DFT results

BLYP predicts that Al3CoW2 [No. 166] (+1.5% equibiaxial strain in (0001)) has a theoretical energy gap of 0.00 eV.
r2SCAN meta-GGA predicts that Ba3ZnO4 [R-3c] has a cell volume per atom of 18.6 A^3/atom.
GGA-PBEsol predicts that ZrSiC2 [No. 25] has a lowest zone-center optical phonon frequency (negative if imaginary) of 161.1 cm^-1.
PET-OMat-S (machine-learned potential) predicts that Pt4NiCu5 [P4/mmm] (+1% biaxial strain in the (001) plane) has a cell volume per atom of 13.3 A^3/atom.
PET-OMat-S (machine-learned potential) predicts that MnRbS2 [No. 119] (remark: not the ground state) has a lowest zone-center optical phonon frequency (negative if imaginary) of 75.10 cm^-1.
MACE-MPA-0 (machine-learned potential) gives Hg2ZnPb3Te6 [No. 65] (remark: without LO-TO splitting) a maximum zone-center phonon frequency (no LO-TO splitting) of 176 cm^-1.
r2SCAN+rVV10 gives SbPTe3 [No. 12] (remark: doubtful: it includes the strain energy of another functional's geometry) a ΔHf of 0.05 eV atom⁻¹.
GGA-PBEsol gives BaSiSe3 [No. 12] a lowest zone-center optical phonon frequency (negative if imaginary) of 33.45 cm^-1, a ⟨ε∞⟩ of 6.493 and a direction-averaged n(0) of 2.548.
PET-OMat-S+D3(BJ) (machine-learned potential) gives Zn3Mg3S2Se4 [No. 156] a cell volume per atom of 23.1 A^3/atom.
GGA-PBEsol gives Au2CuIn4 [C2/m] (at 1 GPa) a lattice parameter a of 12.41 angstrom, a b-axis length of 4.302 angstrom, a unit-cell parameter c of 5.624 angstrom, a ρ_calc of 10.71 g/cm^3 and a mean nearest-neighbour distance of 2.657 angstrom.
GGA-PBEsol predicts that AlGaInTe4 [No. 113] (P-4 ordering, 33% unlike pairs) has a ΔHf of -0.25 eV atom⁻¹.
GGA-PBEsol gives In2ZnAg [No. 166] an electronic DOS in a window of about ±0.2 eV centered on the Fermi energy of 0.321 states/eV per atom.
PET-OMat-S (machine-learned potential) predicts that CoMoTaTi [No. 44] has a modulus of rigidity (Hill average) of 61.67 GPa, an E_Hill of 166.0 GPa, a νH of 0.346, a speed of sound (longitudinal, polycrystalline) of 5.016 km/s, a vt (polycrystal) of 2.434 km/s and an elastic-constant Debye temperature TD of 328.0 K.
optPBE-vdW predicts that TaNbVO6 [No. 102] (spin polarisation off) (remark: doubtful: it includes the strain energy of another functional's geometry) has an energy difference E − EFM (reference initialized as FM) of 424.7 meV per V atom.
r2SCAN meta-GGA gives W5V7 [No. 65] a theoretical energy gap of 0.00 eV.
r2SCAN meta-GGA gives CuCoRu2Nb4 [No. 38] an electronic DOS in a window of about ±0.2 eV centered on the Fermi energy of 0.673 states/eV per atom.